DFT results

dyscrasite (Ag3Sb) (Pmm2) by PBE+D3(BJ) (remark: doubtful: it includes the strain energy of another functional's geometry) → relative energy vs. the Pmmn polymorph 59.09 meV per atom